Simulation summary

| Compound | Space group | Case | Functional | Remark | Result |
|---|---|---|---|---|---|
| β-Si3N4 | P63/m | Ge on Si's site next to interstitial H, net spin 1 μB at charge 0 and 0 μB at charge -1 | DD-r2SCAN | it has rearranged away from the named sites; one charge is never the lowest (negative U); from an extrapolated curve; such barriers missed their lab check, and real ones can be far lower | classical hole trapping barrier from configuration-coordinate potential energy curves, defect charge -1 before capture 1.24 eV |
| C_O-H complex near the a-HfO<sub>2</sub>/a-InGa<sub>3</sub>Zn<sub>2</sub>O<sub>8</sub> interface | - | 1.9 Å into the amorphous InGa3Zn2O8 from interface 1 | hybrid DFT (HSE06) | one site in one model; includes a wider rearrangement of the stack; an unsure charge correction; the passivant doesn't stay bonded at the defect; its depth differs with its charge; not checked against measurements | binding energy E<sub>b</sub> referenced to an isolated H atom, positive for a bound state, for the Fermi level at the conduction band minimum of amorphous InGa<sub>3</sub>Zn<sub>2</sub>O<sub>8</sub> 2.57 eV |